Q: What does HSE06 give for Ca3GeN3 (space group R-3, #148)?
A: The volume per atom is 16.1 Å³/atom.

Task: estimate the r2SCAN result for BaPdO3 (space group Pm-3m).
Answer: volume per atom 13.4 Å³/atom

Task: estimate the HSE06 result for AgCdAlTe3 (space group C2221, #20).
Answer: calculated band gap 1.81 eV

Q: What does r2SCAN+rVV10 give for NbTeSe (space group R3m, #160)?
A: The D_calc is 6.67 g/cc, the formation energy ΔEcp relative to the most competing phases is 16 meV atom⁻¹, the cohesive energy per atom is 4.76 eV atom⁻¹ and the DOS at EF is 0.40 per eV per atom.

Task: estimate the r2SCAN+rVV10 result for Zn2Sn2Sb3N (space group C2, #5).
Answer: D_calc 6.11 g/cc, formation energy ΔEcp relative to the most competing phases 126 meV atom⁻¹, cohesive energy per atom 2.91 eV atom⁻¹ and DOS at EF 0.03 per eV per atom

Q: What does DD-r2SCANH with spin-orbit coupling give for inverse spinel zinc orthostannate (space group Imma, #74)?
A: The calculated band gap is 3.92 eV.

Q: What does r2SCAN give for the (20-21) surface of Zr4Al3 (space group P6/mmm)?
A: The work function Φ is 3.54 eV.

Q: What does r2SCAN give for CaRhAu (space group Imma, #74)?
A: The volume per atom is 19.2 Å³/atom.

Task: estimate the r2SCAN result for NaTbP2S6 (space group P-1, #2).
Answer: heat of formation -1.09 eV atom⁻¹

Q: What does r2SCAN give for Mg15Sn (space group P-6m2, #187)?
A: The net magnetic moment μ is 0.00 μ_B/atom.

Q: What does r2SCAN give for Y3Rh7As4 (space group C2/m, #12)?
A: The net magnetic moment μ is 0.00 μ_B/atom.

Task: estimate the r2SCAN result for Cu2HfIn (space group Fm-3m, #225).
Answer: B0 136 GPa

Q: What does r2SCAN give for an isolated As solute atom in ordered TiGe0.5Si1.5 (space group Pmmn, #59)?
A: The solution energy of As is 0.12 eV, the enthalpy of dissolution per As atom at saturation is 0.69 eV and the ΔV per As atom is 0.3 Å³.

Q: What does r2SCAN give for a (40-1) slab of Ti3Ta2C4 (space group C2/m, #12)?
A: The E_surf is 2.19 J m-2.

Task: estimate the r2SCAN result for WRu3Si2 (space group P4/mmm, #123).
Answer: heat of formation -0.47 eV atom⁻¹

Q: What does r2SCAN give for TiSnO4 (space group P-421m, #113)?
A: The self-trapped hole (STH) binding energy is 0.279 eV and the single-particle level of the hole polaron measured from the VBM is 1.28 eV.